Compound  Symmetry  Case  Method  Remark  Result
BaLa2S5Zn  I4/mcm  -  HSE  -  calculated least direct gap 2.33 eV
YNi2ScO6  R3  -  HSE  -  volume 10.5 Å³ per atom
strontium imide (SrNH)  Pnma  -  r2SCAN+rVV10  -  net moment 0.00 μB per atom
Ag6O  P-3m1  -  r2SCAN+rVV10  the magnetic order is undecided  largest atomic moment 0.32 μB; magnetisation 0.04 T; size of the spin polarisation at Fermi level 42 %; lead of parallel spins over the best other order 0.0 meV per magnetic atom
AsPd5Sn  P4/mmm  -  GGA-PBEsol  -  product of λ and the phonons' mean square energy 66 meV²; logarithmic mean energy of the phonons that couple 11.5 meV
O7Te3  P-1  -  HSE  -  calculated band gap 2.28 eV
BaSrCu4O4  I-4m2  -  r²SCAN  -  volume 15.6 Å³ per atom
Ac4PdTl12  Im-3m  -  GGA-PBEsol  -  mean linear thermal expansion at 300 K in the full quasi-harmonic approximation by PBEsol 23.6 10⁻⁶/K; share of the other modes' expansion at 300 K that stiffening modes cancel, by PBEsol 0.0 %; mismatch with 21 × 10⁻⁶/K of the mean linear thermal expansion at 300 K by PBEsol 0.9 10⁻⁶/K
H3NiY  Cmcm  element: Ni  a learned potential, harmonic, on a structure that the potential relaxed and DFT didn't  -  lowest optical phonon at Γ (negative if imaginary) by a learned potential 110 cm⁻¹; highest phonon at Γ without the LO shift by a learned potential 1468 cm⁻¹; lowest phonon among the waves that double the cell (negative if imaginary) by a learned potential 57 cm⁻¹; most imaginary phonon (negative, or 0 if there is none) by a learned potential 0 cm⁻¹; top of the phonon spectrum by a learned potential 1468 cm⁻¹; mean phonon frequency by a learned potential 704 cm⁻¹
GeBrF5  C2/c  -  r2SCAN+rVV10  -  volume 16.0 Å³ per atom
AcN3Zn3  P63/m  -  DD-RSH-CAM with spin-orbit coupling  -  calculated band gap 1.78 eV
Ga4Se3SnTe  Pa-3  -  r2SCAN+rVV10  -  calculated band gap 1.56 eV
CuInS4Sn  Imma  -  r²SCAN  -  energy of formation -0.59 eV per atom
RuTa2W  P4/mmm  -  r²SCAN  -  density 16.51 g/cm³; cohesive energy 7.87 eV/atom; states at Fermi level 0.306 per eV per atom
BaCaO3Sr  P3m1  -  r2SCAN+rVV10  -  density 5.08 g/cm³; energy above competing phases 65 meV/atom; cohesive energy 5.48 eV/atom
indium monochloride (InCl)  Cmcm  -  r²SCAN  -  mean electron mass 0.29 electron masses
normal spinel magnesium thioindate  -  -  r2SCAN+rVV10  -  energy of formation -1.05 eV per atom
TaWS4  Pmm2  -  rev-vdW-DF2  -  net moment 0.00 μB per atom
BiBr3I3Lu  R3  -  r2SCAN+D4  -  net moment 0.00 μB per atom
S4SrTa2  Pmm2  -  r²SCAN  -  volume 20.9 Å³ per atom
HNbSe2  R3m  -  r2SCAN+rVV10  -  net moment 0.00 μB per atom
CsRhPd2Sb2  P-3m1  -  GGA-PBEsol  -  energy of formation -0.41 eV per atom
B4MoRu4Ta  P1  -  GGA-PBE  -  net moment 0.00 μB per atom
NaCl-type thorium monoarsenide  -  -  isotropic Eliashberg theory in PBEsol  -  superconducting temperature by isotropic Eliashberg theory 0.0 K
Cs2LiPS4  C2/c  -  r²SCAN  -  energy of formation -1.21 eV per atom
CsLuCdSe3  Cmcm  -  r²SCAN  -  calculated Kane energy of the transition across the least direct gap 2.45 eV
Ge2Li2Mg5Te8  P-3m1  -  G0W0 with the Wannier-Mott model (from r2SCAN)  -  energy of the lowest direct exciton by G0W0 and the Bethe-Salpeter equation 1.86 eV
Br2ClIPb2  Pmc21  -  optB88-vdW  -  energy of formation -0.99 eV per atom
AgCa2O6Tc  P21/c  -  r²SCAN  -  net moment 0.00 μB per atom
Li3PbSb3Te7  R3  -  r2SCAN+rVV10  -  energy of formation -0.50 eV per atom
BaCuSb  P-6m2  -  GGA-PBEsol  -  net moment 0.00 μB per atom
As2ReRhTe2  P-1  -  r2SCAN+rVV10  -  volume 20.2 Å³ per atom